Experimentally, CdS (P63mc) has a static permittivity of 9.3. According to PBE, cubic cadmium monosulfide in F-43m (remark: doubtful) has a static k value of 10.3.
According to PBEsol, antifluorite Li2S in Fm-3m (-2% biaxial strain in the (001) plane) has a static k value of 7.2.
According to PBEsol, InAlPAs in Pmm2 (-4.5% biaxial strain in the (001) plane, other dimensions held) has a static k value of 12.1.
According to PBEsol, Sc3GaN4 in R-3m has a static k value of 48.4.